When thermal atomic layer deposition of ruthenium on Ru(101̄5) with (ethylbenzene)(1,3-butadiene)ruthenium (EBBDRu) followed by O₂ and then H₂ (doses: 10 Pa for 2 s then 100 Pa for 10 s then 100 Pa for 10 s, with 5 s purges, PhEt: ethylbenzene) is calculated with a mean-field microkinetic model on r2SCAN+rVV10//rev-vdW-DF2 (worse than guessing on published processes) (remark: this model missed its lab check; every site acts as a step edge in the model; the precursor already loosens a ligand as it lands; the model has no sink for the precursor's carbon, so any that stays limits growth; self-limited growth), the net Ru deposition per ALD cycle at 200 °C is 3.0 atoms/nm², the net Ru deposition per ALD cycle at 300 °C is 3.2 atoms/nm² and the net Ru deposition per ALD cycle at 400 °C is 2.3 atoms/nm².